DFT results

F in an interstitial site at the NiAl(110)–Ru(0001) coincidence boundary, 0.93 nm² of interface per solute atom, supercell with 8:15 surface cells, rotation angle 30°, in-plane strains in Ru of -0.2% and -2.2% / r²SCAN (remark: not checked against measurements; an idealized interface, with no sites tried inside the Ru; the conductor would break within itself first) / free-surface segregation energy from an interstitial site in bulk NiAl (negative if bound), solute on the NiAl fracture surface -3.84 eV
interstitial boron at the coincidence boundary between NiAl(110) and the Ta-terminated (0001) surface of WC-type TaN, solute coverage 1 atom per 1.51 nm², 13:20 coincidence cell, 16.1° rotation, TaN strained 1.5% and -0.6% / r²SCAN (remark: not checked against measurements; an idealized interface, with no sites tried inside the TaN; the host has moments that may be an artifact; the conductor would break within itself first) / free-surface segregation energy from an interstitial site in bulk NiAl (negative if bound), solute on the NiAl fracture surface -2.33 eV